First-principles data

formula	space group	case	method	result
hexagonal ordered InGa0.5Al0.5O3	P-6m2, no. 187	-	DFT-PBEsol	elastic stiffness coefficient c33 298.1 GPa; elastic stiffness coefficient c44 101.9 GPa; Poisson's ratio (Hill) 0.310; longitudinal sound speed in the polycrystalline material 6.972 km s⁻¹; polycrystalline shear wave velocity 3.657 km s⁻¹; θ_D from the mean sound velocity 543.3 K
CdMn2ZrO6	R3	-	DFT-PBEsol	volume 11.1 Å³ per atom
orthorhombic BaCu4Sb2 (barium copper antimonide)	Cmmm, no. 65	-	DFT-HSE06	frequency of the lowest Γ-point optical mode (negative values denote imaginary frequencies) -37.86 cm-1
tetragonal intermetallic AgCuAl2	I-4m2, no. 119	in the unit cell of AgCuZn2	DFT-r2SCAN	intrinsic resistivity at 300 K 9.0 μΩ·cm